| crystal | system | functional | remark | net charge per unit area of the F from Bader analysis [e/nm²] |
|---|---|---|---|---|
| two CsCl-type IrAl(110) electrodes joined by 7.9 F atoms per nm² | written bottom/top, parallel close-packed rows | r²SCAN | an idealized interface; a lower structure may exist | -7.7 |
| two CsCl-type RhAl(110) electrodes joined by 8 F atoms per nm² | written bottom/top, parallel close-packed rows | r²SCAN | an idealized interface; a lower structure may exist | -7.6 |
| the hcp Ru(0001) / 3.5 F atoms per nm² / hcp Ru(0001) junction | listed from the bottom up, close-packed rows parallel | r²SCAN | an idealized interface | -2.3 |